Calculated properties

Calculations on a C atom (bonded to 2 C and O) of intact adsorbed hexafluoroacetylacetone (enol) on beta-Ga₂O₃ (010) (clean surface) (coverage 0.73 per nm²) with r2SCAN ΔSCF on r2SCAN+rVV10 geometries (remark: its lab check passed, but had no case like this; the surface is metastable, as it has a lower form; at best metastable, as a reacted form is lower; a bond of the surface opens) yield a C 1s core ionization energy (relative to the vacuum level of the surface with no adsorbate, calibrated using one experimental peak) of 292.97 eV.
With LAK on r2SCAN geometries, we obtain for GaAs:B (F-43m, N_B = 3.4×10²⁰ cm⁻³, 1.56% of Ga sites) (periodic array of neutral dopants, at the undoped r2SCAN lattice, no spin-orbit coupling) (remark: not checked against measurements) a doping-induced valence band edge shift (aligned at the host cores) of 0.000 eV, a remaining spectral weight at the top of the valence band of 99 %, a projection of the VBM state onto B of 0.2 %, a doping-induced conduction band edge shift (aligned at the host cores) of -0.078 eV, a fraction of spectral weight preserved at the conduction band edge of 86 % and a proportion of the CBM wavefunction residing on B of 2.7 %.
With r2SCAN+rVV10//rev-vdW-DF2, we obtain for the reaction Si3H8* → SiH3SiH2* + SiH3* on Ni/Si-terminated NiSi(111) precovered with 1.9 Me-amd per nm² (1.54 nm² cell, Me-amd: N,N'-dimethylacetamidinate) (remark: not checked against measurements; the layer rearranges into a higher form than its reference, and a lower one may exist; an adsorbed state may be short-lived; it may split as it lands; the search may have missed a lower arrangement of the layer) a ΔrE for separately adsorbed species of -1.33 eV.
With ωB97M-V/C-PCM//B3LYP-D4, we obtain for the hydrolysis of the Si–C bond in Si(OH)₃-CH₂Si(OH)₃ (a cluster model of SiC or SiCO) by water in aqueous solution (3 further explicit waters, in pure water, an alternative to the lowest path found, direct path with no adduct) (remark: this method missed its lab check) an activation free energy at 25 °C (largest rise from the reactants or any earlier minimum) of 185.4 kJ/mol.